Computed values

Formula & Symmetry & Case & Theory & Result \\
\hline
ZrIrCoAl & F-43m & -1.2% (001) biaxial strain & GGA-PBEsol & lowest optical phonon frequency at Γ (imaginary shown as negative) 159.9 cm^-1 \\
SiC & Imm2 & external pressure of 5 GPa & GFN1-xTB (tight binding) & lowest optical phonon frequency at Γ (imaginary shown as negative) 249.0 cm^-1 \\
LiNbO2 & P63/mmc & -3% uniaxial strain along [11-20], other dimensions held & GGA-PBEsol & lowest optical phonon frequency at Γ (imaginary shown as negative) 72.69 cm^-1; mean high-frequency relative permittivity 8.446; direction-averaged n(0) 2.906 \\
YAlO3 & P2_1/m & - & DFT-LDA & lowest optical phonon frequency at Γ (imaginary shown as negative) 91.64 cm^-1 \\